Computed values

[SevenNet-l3i5 (machine-learned potential)] PtFeCaSi2 (I-4m2) (remark: without LO-TO splitting): highest phonon wavenumber at q = 0 (without LO–TO splitting) = 364 cm⁻¹
[vdW-DF2] AuAlSe2 (R-3m) (remark: without LO-TO splitting): highest phonon wavenumber at q = 0 (without LO–TO splitting) = 322 cm⁻¹
[HISS] CaSiSe3 (Pm-3m) (remark: without LO-TO splitting): highest phonon wavenumber at q = 0 (without LO–TO splitting) = 181 cm⁻¹
[PET-OMat-S (machine-learned potential)] La2Ge2Te7 (C2/m) (remark: without LO-TO splitting): highest phonon wavenumber at q = 0 (without LO–TO splitting) = 195 cm⁻¹